zinc-blende BP (space group F-43m), Ta on B's site, charge +2, Ta relaxed off the site, no free-carrier scattering, 1e20 defects/cm³ by PBEsol (partly with r2SCAN force constants) + T-matrix and Boltzmann transport (remark: the same calculation in r2SCAN missed its lab check on dopants that give free carriers; from a small supercell, whose images affect the defect strongly) -> lattice thermal conductivity κ<sub>L</sub> at room temperature in the mass-only approximation for defect scattering 124 W m⁻¹ K⁻¹, κ<sub>L</sub> (300 K, defect IFC perturbation only) 194 W m⁻¹ K⁻¹
alpha-gallium oxide, lead substitutional on gallium (Pb<sub>Ga</sub>), chemical potentials referenced to the elemental phases by r2SCAN with HSE06 band edges (remark: not checked against measurements) -> defect formation energy at mid-gap 3.52 eV, q minimizing the formation energy E<sub>f</sub>(q) at E<sub>F</sub> = E<sub>g</sub>/2 above the VBM 1 e
low-density amorphous InGaZnO<sub>4</sub> (4.75 g/cm³), Ga atom (bonded to 4 O at 1.80 to 1.89 Å) (the higher in coupling of 2 such), sample 8, generated by quenching, no defect introduced by HSE06 on r2SCAN geometries (remark: such values missed their lab check; a learned potential made the glass) -> ⁷¹Ga quadrupole coupling C_Q (eQV_zz/h) 21.9 MHz
amorphous Ga-Zn mixed oxide with a molar Ga-to-Zn ratio of 1:5, Zn atom (bonded to 4 O at 1.87 to 2.11 Å), sample 2, generated by quenching, no defect introduced by LAK on r2SCAN geometries (remark: such values missed their lab check; a learned potential made the glass; the sign means little, as η is near 1) -> ⁶⁷Zn quadrupole coupling constant (C_Q) 22.9 MHz